- α-GaN, complex formed by a Mn atom occupying a Ga lattice site and a Mg atom occupying a Ga lattice site (Mn_Ga–Mg_Ga), defect charge -1, total spin 2, approximate point group Cs: DD-PBE0 on HSE06 geometries net spin on all the Ga atoms 0.11 electrons, net spin on all the Mg atoms 0.00 electrons, net spin on all the Mn atoms 3.76 electrons, net spin on all the N atoms 0.13 electrons
- β-Ga2O3 (C2/m), complex formed by a S atom occupying an O lattice site and an In atom occupying a Ga lattice site (S_O–In_Ga), defect charge +1, electron spin 1/2, O site with 3 O–Ga bonds averaging 1.91 Å and Ga site with 6 Ga–O bonds averaging 2.00 Å, symmetry approx. C1: HSE06 (remark: this charge is never the stable one) net spin on all the Ga atoms 0.00 electrons, net spin on all the In atoms 0.04 electrons, net spin on all the O atoms 0.49 electrons, net spin on all the S atoms 0.47 electrons